First-principles data

crystal  space group  case  theory  workfunction [eV]
Ag2 La1 Pd5(100) surface  #139  6.2 Å film  AM05  3.89
SrRhAs  P213  (001) surface, 13.0 Å film  HISS  3.46